With the study of a magnetic slab (r²SCAN), we obtain for CoVSb (F4̄3m, cubic) a computed surface band gap in the insulating spin channel of 0.59 eV. With the study of a magnetic slab (r²SCAN), we obtain for Co₃SeS₅ (P2₁, monoclinic) a computed surface band gap in the insulating spin channel of 1.83 eV.